First-principles data

[PET-MAD-S 1.6 (machine-learned potential)] TaNbN [P4/nmm]: C44 = 107.6 GPa, isotropic Poisson ratio (VRH) = 0.292, longitudinal wave speed cL in a polycrystal = 5.728 km s⁻¹, aggregate shear-wave velocity VS = 3.104 km s⁻¹, ΘD (elastic) = 438.1 K